We ran SevenNet-0 (machine-learned potential) on K1 Lu1 O2 (No. 194) (remark: without LO-TO splitting) and found that its ω_max(Γ) is 506 cm⁻¹.